Crystal; Symmetry; Functional; Result
Co₂NiSi₃; P4/mmm, No. 123; PBEsol; DOS near EF (about ±0.2 eV) 0.686 states/eV per atom
F₃Li₃MoSe₃; R3, No. 146; PBEsol; DOS near EF (about ±0.2 eV) 0.048 states/eV per atom
MoPd₃; I4/mmm, No. 139; SCAN+rVV10; "DOS near EF (about ±0.2 eV) 0.677 states/eV per atom; mean Fermi speed 4.179 10⁵ m/s"
Cu3As; P6322; LDA; DOS near EF (about ±0.2 eV) 0.406 states/eV per atom